DFT results

[HSE06@PBE] SnHfO4 [P-42_1m], [110] axis strained uniaxially by -3%: computed VBM–CBM gap = 4.56 eV